Computed values

PBEsol predicts that In<sub>3</sub>Al<sub>3</sub>N<sub>5</sub>As in P3m1 has a density of states within about 0.4 eV of the Fermi level of 0.157 states/eV per atom.